Calculated properties

compound, space group, functional, result
MgLuAlO4, Imma, MACE-MPA-0 (machine-learned potential), shear modulus (VRH average) 76.15 GPa; aggregate Young's modulus Y (VRH) 195.8 GPa; Poisson's ratio (Voigt–Reuss–Hill average) 0.285; polycrystalline longitudinal sound velocity 6.549 km/s; polycrystalline shear wave velocity 3.589 km/s; Debye temperature from elastic wave velocities 525.6 K
LiTiRhPb, "F4̄3m, #216", DFT-PBEsol, shear modulus (VRH average) 48.63 GPa; aggregate Young's modulus Y (VRH) 129.6 GPa; elastic tensor component C11 170.4 GPa; elastic tensor component C12 108.6 GPa; elastic tensor component C44 65.92 GPa